Computed values

r²SCAN+SOC run on Zr4AgGa (I422), -2.4% uniaxial strain along [100], other dimensions held finished: near-Fermi-level density of states (DOS, window half-width ≈ 0.2 eV) = 1.011 states/eV per atom